DFT results

At the LDA level, a CuInP2S6-type monolayer of CuLaP2S6 (in a form that is antipolar, with alternate rows of cells reversed, on the polar form's lattice) (remark: not checked against measurements) shows an energy measured from the polar state of -251.50 meV per 10-atom cell.

At the r2SCAN level, CuSbP2Se6 monolayer, CuInP2S6 structure type (with no polar displacement, on the polar form's lattice) (remark: not checked against measurements) shows an energy measured from the polar state of 150.00 meV per 10-atom cell.